DFT results

r²SCAN+rVV10 gives Nb substituting for V in VW2Si6 (I4/mmm) (1 in 4) a ΔE_sub of 0.08 eV.
r²SCAN+D3(BJ)+SOC gives substitutional Bi on the Te site in monoclinic Nb1 Se2 Te2 Zr1 (#10) (1 of 8 replaced) (remark: doubtful: it includes the strain energy of another functional's geometry) a ΔE_sub of 1.31 eV.
PET-MAD-S 1.6+D3(BJ) (machine-learned potential) gives Sn substituting for In (site 2 of 3) in In3Ga3AlSb7 (Cm) (1 in 9) a ΔE_sub of 0.52 eV.
PET-MAD-S 1.6 (machine-learned potential) gives substitutional Hg on the Al site in tetragonal Al1 Pt2 Sr1 Ti1 (#119) (1 of 5 replaced) a ΔE_sub of 1.37 eV.
PBEsol predicts that substitutional As on the Se site (site 2 of 3) in orthorhombic Pb6 Se5 Te1 (#47) (1 of 20 replaced) (remark: doubtful: the k-mesh, or the interpolation on it, may be too coarse) has a ΔE_sub of 1.31 eV.
LDA gives Pt substituting for Sn in ZrSnS2Se2 (C2/m) (1 in 6) (remark: doubtful: it includes the strain energy of another functional's geometry) a ΔE_sub of 0.15 eV.
SG4 predicts that substitutional S on the Te site in monoclinic Pt2 Se5 Ta1 Te1 (#8) (1 of 6 replaced) (remark: doubtful: it includes the strain energy of another functional's geometry) has a ΔE_sub of -0.77 eV.
r2SCAN predicts that substitutional Cd on the In site in monoclinic Au3 In1 Pd1 (#15) (1 of 6 replaced) has a ΔE_sub of 0.14 eV.
PBEsol gives substitutional Co on the Rh site in tetragonal B1 Ni1 Rh2 Sc1 (#123) (1 of 12 replaced) a ΔE_sub of 0.77 eV.
TM gives substitutional Sn on the Mg site in hexagonal Mg3 Zr4 (#176) (1 of 12 replaced) (remark: doubtful: it includes the strain energy of another functional's geometry) a ΔE_sub of -1.38 eV.
AM05 gives substitutional Au on the Fe site in L21 FeCo2Ga (1 of 8 replaced) (remark: doubtful: it includes the strain energy of another functional's geometry) a ΔE_sub of 1.40 eV.
PET-OMat-S+D3(BJ) (machine-learned potential) gives substitutional Sr on the K site (site 1 of 2) in rhombohedral Bi1 I6 K2 Rb1 (#146) (1 of 8 replaced) a ΔE_sub of -1.29 eV.
r2SCAN gives substitutional P on the Si site in tetragonal ordered Ge0.9Si0.1 (#82) (1 of 4 replaced) (remark: doubtful) a ΔE_sub of 0.40 eV.
PET-OMat-S (machine-learned potential) gives substitutional S on the Se site in tetragonal Hf5 Se4 (#87) (1 of 12 replaced) a ΔE_sub of -0.33 eV.
r²SCAN+SOC predicts that Sc substituting for Ru in B2 RuAl (Pm-3m) (1 in 16) has a ΔE_sub of 0.40 eV.
SevenNet-l3i5 (machine-learned potential) predicts that substitutional Ge on the Ga site in tetragonal Ga1 Mo1 Nb1 Ti1 (#99) (1 of 8 replaced) has a ΔE_sub of -0.37 eV.